KZnP in P6̄m2, hexagonal, in the unit cell of RbZnP | PET-MAD-S 1.6 (machine-learned potential) | G_H 23.63 GPa | VRH Young's modulus 56.97 GPa | C11 110.5 GPa | C12 27.02 GPa | C13 2.23 GPa | C33 44.31 GPa
La₄Zn₂Ga in R3̄m, rhombohedral | hybrid DFT (HSE06) | C33 77.94 GPa | C44 11.36 GPa | ν (Hill average) 0.336 | longitudinal sound velocity v_l (polycrystalline) 3.048 km/s | shear sound speed (polycrystalline) 1.517 km/s | θ_D^el 164.0 K
AuCl₃ in P2₁/c, monoclinic, +2% equibiaxial strain in (001) | HSE06@PBE | theoretical bandgap 2.48 eV
Ti₃In in P4/mmm, tetragonal | DFT (r2SCAN) | mean atomic volume 18.1 A^3/atom